Calculated properties

According to r2SCAN+rVV10, La3SbTe2 (space group P-3m1) has an interband ε2 (3 eV) of 6.4 and an interband ε2 (5 eV) of 8.6.

At the r2SCAN+rVV10 level, Ca2IrGa (space group R3m) shows an interband ε2 (0.5 eV) of 76, an interband ε2 (0.75 eV) of 44, an interband ε2 (1 eV) of 15, an interband ε2 (1.25 eV) of 7.0, an interband ε2 (1.5 eV) of 6.4 and an interband ε2 (2 eV) of 13.

At the r2SCAN level, CoNiAl2 (space group P4/mmm) shows an interband ε2 (0.5 eV) of 13, an interband ε2 (0.75 eV) of 8.8, an interband ε2 (1 eV) of 8.2, an interband ε2 (1.25 eV) of 7.4, an interband ε2 (1.5 eV) of 8.8 and an interband ε2 (2 eV) of 11.

At the r2SCAN level, Y3Ag3Ge2Si (space group P-62m) shows an interband ε2 (3 eV) of 20 and an interband ε2 (5 eV) of 7.3.

At the r2SCAN level, CuAu2Zn4 (space group R-3m) shows an interband ε2 (0.5 eV) of 92, an interband ε2 (0.75 eV) of 72, an interband ε2 (1 eV) of 42, an interband ε2 (1.25 eV) of 27, an interband ε2 (1.5 eV) of 17 and an interband ε2 (2 eV) of 6.4.

At the r2SCAN level, La2Ni4InAl (space group P-3m1) shows an interband ε2 (3 eV) of 11 and an interband ε2 (5 eV) of 6.8.

At the r2SCAN level, Zr4Cu3P8 (space group P-4m2) shows an interband ε2 (3 eV) of 16 and an interband ε2 (5 eV) of 11.

At the r2SCAN level, Zr3Rh9Sn3Si2 (space group P-62m) shows an interband ε2 (0.5 eV) of 51, an interband ε2 (0.75 eV) of 38, an interband ε2 (1 eV) of 26, an interband ε2 (1.25 eV) of 21, an interband ε2 (1.5 eV) of 22 and an interband ε2 (2 eV) of 18.

According to r2SCAN, Pd6Pt2Al (space group P42/mnm) has an interband ε2 (0.5 eV) of 100, an interband ε2 (0.75 eV) of 63, an interband ε2 (1 eV) of 43, an interband ε2 (1.25 eV) of 33, an interband ε2 (1.5 eV) of 28 and an interband ε2 (2 eV) of 18.

At the r2SCAN level, Zr6PtSn2 (space group P-62m) shows an interband ε2 (0.5 eV) of 45, an interband ε2 (0.75 eV) of 32, an interband ε2 (1 eV) of 25, an interband ε2 (1.25 eV) of 28, an interband ε2 (1.5 eV) of 28 and an interband ε2 (2 eV) of 18.

According to r2SCAN+U, Cu3MgCo4O12 (space group Im-3) has an interband ε2 (3 eV) of 8.6 and an interband ε2 (5 eV) of 5.7.

According to r2SCAN, Mg3Zn9Al2 (space group Immm) has an interband ε2 (0.5 eV) of 91, an interband ε2 (0.75 eV) of 91, an interband ε2 (1 eV) of 61, an interband ε2 (1.25 eV) of 42, an interband ε2 (1.5 eV) of 37 and an interband ε2 (2 eV) of 36.

According to r2SCAN, Ta7Fe3B8 (space group P6/mmm) has an interband ε2 (3 eV) of 17 and an interband ε2 (5 eV) of 11.

At the r2SCAN level, Sr2CuAu6Sn (space group C2/m) shows an interband ε2 (0.5 eV) of 65, an interband ε2 (0.75 eV) of 47, an interband ε2 (1 eV) of 39, an interband ε2 (1.25 eV) of 29, an interband ε2 (1.5 eV) of 22 and an interband ε2 (2 eV) of 13.

According to r2SCAN, Zr5Pb3 (space group P63/mcm) has an interband ε2 (0.5 eV) of 47, an interband ε2 (0.75 eV) of 29, an interband ε2 (1 eV) of 19, an interband ε2 (1.25 eV) of 22, an interband ε2 (1.5 eV) of 24 and an interband ε2 (2 eV) of 20.

According to r2SCAN+rVV10, Sr2PdBi2 (space group C2/m) has an interband ε2 (0.5 eV) of 32, an interband ε2 (0.75 eV) of 19, an interband ε2 (1 eV) of 13, an interband ε2 (1.25 eV) of 13, an interband ε2 (1.5 eV) of 11 and an interband ε2 (2 eV) of 9.7.

At the r2SCAN level, SrFeAl3 (space group Pm-3m) shows an interband ε2 (0.5 eV) of 12, an interband ε2 (0.75 eV) of 9.0, an interband ε2 (1 eV) of 6.6, an interband ε2 (1.25 eV) of 6.1, an interband ε2 (1.5 eV) of 7.7 and an interband ε2 (2 eV) of 14.

At the r2SCAN level, Gd2OsIrP2O2 (space group P-4m2) shows an interband ε2 (0.5 eV) of 0.00, an interband ε2 (0.75 eV) of 0.00, an interband ε2 (1 eV) of 0.24, an interband ε2 (1.25 eV) of 2.0, an interband ε2 (1.5 eV) of 2.6 and an interband ε2 (2 eV) of 10.

According to r2SCAN, TaNb3Ga2C2 (space group P3m1) has an interband ε2 (3 eV) of 19 and an interband ε2 (5 eV) of 11.

At the r2SCAN level, Zr6NiAu2 (space group P-62m) shows an interband ε2 (0.5 eV) of 98, an interband ε2 (0.75 eV) of 64, an interband ε2 (1 eV) of 41, an interband ε2 (1.25 eV) of 30, an interband ε2 (1.5 eV) of 27 and an interband ε2 (2 eV) of 21.

At the r2SCAN level, Y5TaRu6 (space group Immm) shows an interband ε2 (0.5 eV) of 46, an interband ε2 (0.75 eV) of 20, an interband ε2 (1 eV) of 12, an interband ε2 (1.25 eV) of 16, an interband ε2 (1.5 eV) of 15 and an interband ε2 (2 eV) of 15.

At the r2SCAN+rVV10 level, PtBi3 (space group Im-3) shows an interband ε2 (0.5 eV) of 70, an interband ε2 (0.75 eV) of 41, an interband ε2 (1 eV) of 30, an interband ε2 (1.25 eV) of 39, an interband ε2 (1.5 eV) of 37 and an interband ε2 (2 eV) of 22.

At the r2SCAN level, ThPtSi (space group I41md) shows an interband ε2 (3 eV) of 12 and an interband ε2 (5 eV) of 9.2.

At the r2SCAN level, Hf2V2C3 (space group C2/m) shows an interband ε2 (0.5 eV) of 36, an interband ε2 (0.75 eV) of 38, an interband ε2 (1 eV) of 33, an interband ε2 (1.25 eV) of 26, an interband ε2 (1.5 eV) of 22 and an interband ε2 (2 eV) of 17.